First-principles data

1. SnGeSiO6 (P312), -3% biaxial strain in the (0001) plane: r2SCAN (0001) out-of-plane strain 2.453 %
2. NbZrCN (R3m, No. 160): PBEsol V/N 11.5 Å³/atom